Computed values

Q: What does ωB97M-V/SMD//B3LYP-D4 give for the intermediate in the aqueous cleavage of the Si-N bond of Si(OH)3-N(SiH3)2 (a cluster model of silicon nitride) by water (helped by HF) (3 further explicit waters, etchant at 1 mol/L, associative path; at this point: adduct)?
A: The Si-N Wiberg bond order (bond to the leaving group) is 0.40, the intrinsic atomic orbital charge on the central Si is 1.85 e and the intrinsic atomic orbital charge on the leaving N is -1.09 e.

Q: What does ωB97M-V//ωB97X-D3(BJ) give for gaseous N2 (name: nitrogen)?
A: The N 2p share of the orbital emptied by vertical ionization is 62 %, the N 2s share of the orbital emptied by vertical ionization is 32 %, the share of the orbital emptied by vertical ionization that lies outside the free atoms' occupied shells is 6 % and the root-mean-square radius of the orbital emptied by vertical ionization is 1.2 Å.

Q: What does transition-state theory on rev-vdW-DF2//r2SCAN+rVV10 give for the reaction BCl* → B* + Cl* (decomposition of an adsorbed fragment; the group's Cl moves to a surface Si atom that is two bonds from its site) bridging the two atoms of one dimer (Si and Si) on otherwise bare Si(001)-(2×1) (2.36 nm² cell) (remark: r2SCAN+rVV10 missed its lab check on barriers)?
A: The log10 of the rate constant of crossing the barrier in s⁻¹ (400 °C) is 4.3, the log10 of the rate constant of crossing the barrier in s⁻¹ (600 °C) is 6.1, the log10 of the rate constant of crossing the barrier in s⁻¹ (800 °C) is 7.3 and the log10 of the rate constant of crossing the barrier in s⁻¹ (1000 °C) is 8.1.

Task: estimate the r2SCAN-D4//ωB97X-D3(BJ) result for the gas-phase dissociation Cu(NH2)(acac) → Cu(acac) + NH2 (acac: acetylacetonato) (remark: not checked against measurements; the double hybrid and the other functionals disagree).
Answer: bond dissociation energy at 0 K 2.74 eV